Calculated properties

1. tetragonal Ca<sub>2</sub>IrPd<sub>3</sub>Sn<sub>4</sub> (#115), substitutional Sr on the Ca site, 1 in 8: PBEsol mean density of states in a window of roughly ±0.4 eV centred on E<sub>F</sub> 0.460 states/eV per atom
2. tetragonal K<sub>2</sub>NiBr<sub>5</sub> (#123), substitutional S on the Br site (5-fold site), 1 in 20: r2SCAN (remark: doubtful: the cells may differ in a second way, such as a distortion that only some of them made, so their differences needn't come from the stated change) mean density of states in a window of roughly ±0.4 eV centred on E<sub>F</sub> 0.232 states/eV per atom, spin polarisation near the Fermi level -32.73 %, total spin magnetic moment of the cell 0.500 μB, maximum site-projected spin moment 1.264 μB
3. trigonal Ru<sub>7</sub>Co<sub>5</sub> (#156), substitutional Fe on the Ru site (site 5 of 7), 4.76% Fe: optPBE-vdW (remark: not the ground state) mean density of states in a window of roughly ±0.4 eV centred on E<sub>F</sub> 1.150 states/eV per atom, spin polarisation near the Fermi level -10.96 %, total spin magnetic moment of the cell 20.18 μB, maximum site-projected spin moment 1.784 μB
4. tetragonal SrGa<sub>2</sub>Al<sub>6</sub> (#123), substitutional Ni on the Al site (site 2 of 3), 1 in 24: HSE06 (remark: doubtful) mean density of states in a window of roughly ±0.4 eV centred on E<sub>F</sub> 0.332 states/eV per atom
5. tetragonal Y<sub>2</sub>BiO<sub>2</sub> (#139), substitutional Ru on the Y site, 1 in 10: PBEsol mean density of states in a window of roughly ±0.4 eV centred on E<sub>F</sub> 0.281 states/eV per atom, spin polarisation near the Fermi level -38.96 %, total spin magnetic moment of the cell 2.396 μB, maximum site-projected spin moment 1.446 μB
6. hexagonal Sc<sub>6</sub>Sb<sub>2</sub>P (#189), neutral vacant Sb site, 27-atom cell: HSE06 (remark: doubtful: the average over energy may be far from the value at the Fermi level itself, and can even change the other way) mean density of states in a window of roughly ±0.4 eV centred on E<sub>F</sub> 0.712 states/eV per atom
7. tetragonal Y<sub>2</sub>TiPt<sub>3</sub>Al<sub>4</sub> (#115): HSE03 mean density of states in a window of roughly ±0.4 eV centred on E<sub>F</sub> 0.584 states/eV per atom
8. B2 CoGa (#221), substitutional Bi on the Ga site, 1 in 16: r2SCAN mean density of states in a window of roughly ±0.4 eV centred on E<sub>F</sub> 0.462 states/eV per atom, spin polarisation near the Fermi level 14.16 %, total spin magnetic moment of the cell 8.739 μB, maximum site-projected spin moment 0.804 μB